HSE06 gives CsRbTlInO4 (P2/m, No. 10) (remark: doubtful: it includes the strain energy of another functional's geometry) an alloy formation enthalpy from the P2/m parent compounds Rb2TlInO4 and Cs2TlInO4 of 1.057 meV/atom.